Calculated properties

Formula  Symmetry  Case  Theory  Remark  Quadrupole interaction constant eQV_zz/h for zirconium-91 [MHz]  EFG asymmetry (Vxx − Vyy)/Vzz
monoclinic ZrO2  P2_1/c  Ti_Zr-C_O complex, charge +1, spin 1/2, on the O site with 3 Zr at a mean 2.09 Å, about C1 symmetry, nucleus: Zr with 6 O at 2.04 to 2.28 Å and 1 C at 2.69 Å, 2.69 Å from the atom with the most spin  hybrid DFT (HSE06)  not checked against measurements; this charge is never the stable one  -52.1  0.43